Calculations on γ-InSe:Br (R3m) with 3.12% of Se replaced by Br (5.3 × 10^20 cm^-3) (bulk layered crystal, periodic array of neutral dopants, site beside 3 In (in its layer's upper half, along z), at the undoped r2SCAN+rVV10 lattice, site symmetry 3m, no spin-orbit coupling) with TASK on r²SCAN+rVV10 geometries (remark: not checked against measurements; another form is close in energy, and other methods may prefer it) yield a doped-to-undoped band velocity ratio at the Fermi surface, corrected for supercell band folding of 0.96, a spectral weight of the band crossing EF after unfolding of 89 %, a site-projected band weight on Br (Fermi surface) of 3.5 % and a projected weight of the undoped band on the atom to be replaced, at the Fermi surface of 1.1 %.
With LAK on r²SCAN geometries, we obtain for InSb (F-43m) with Cd replacing 6.25% of the In atoms (9.0×10²⁰ cm⁻³) (periodic array of neutral dopants, at the undoped r2SCAN+rVV10 lattice, no spin-orbit coupling) (remark: not checked against measurements) a doped-to-undoped band velocity ratio at the Fermi surface, corrected for supercell band folding of 1, a spectral weight of the band crossing EF after unfolding of 89 %, a site-projected band weight on Cd (Fermi surface) of 3.0 % and a projected weight of the undoped band on the atom to be replaced, at the Fermi surface of 1.4 %.